{"formula": "amorphous Si2N2O", "case": "one triplet O2 molecule", "xc": "r2SCAN+rVV10", "remark": "not checked against measurements; a learned potential made the glass; the search can miss sites where the gas takes an electron or reacts; for the intact gas, which may also react with the glass; in some cells the gas is partly an ion, which semilocal DFT favours, or the gas reacts beyond the saddle, or another electronic state may be lower, or some of the gas's spin passes to the glass", "median permeation activation energy EP (5 cells, maximum along the most favorable pathway through the glass, measured from the free gas) [eV]": 3.38, "zero-point-corrected permeation barrier (maximum along the most favorable pathway through the glass, referenced to the isolated gas-phase species, median of 5 simulation cells) [eV]": 3.45, "5-cell median of the bottleneck energy on the easiest diffusion path through the glass, relative to the most stable site [eV]": 3.08, "ZPE-corrected diffusion barrier (highest point on the lowest-barrier path through the glass, relative to the most stable site, median of 5 cells) [eV]": 3.09}